DFT results

Task: estimate the ωB97X-D3(BJ) result for the transition state of the gas-phase protolysis MoH2Cp2 + (CH3)2NNH2 → MoH(CH3N(CH3)NH)Cp2 + H2 (on the singlet surface).
Answer: H-H distance (forming bond) 1.43 Å and H-H Mayer bond order (forming bond) 0.29

Task: estimate the ωB97X-D3(BJ) result for the prereaction complex for gas-phase formation of SiHI₂NHN(CH₃)₂ and H₂ from SiH₂I₂ and (CH₃)₂NNH₂ by protonolysis (multiplicity: singlet).
Answer: H-H distance (bond that the reaction forms) 2.11 Å and H-H Mayer bond order (bond that the reaction forms) 0.00